Simulation summary

formula, case, theory, lowest optical-branch frequency at the BZ center (negative for an imaginary mode) [cm-1]
ordered TiCl1.5Br1.5, 2D sheet, PET-OMat-S (machine-learned potential), 16.46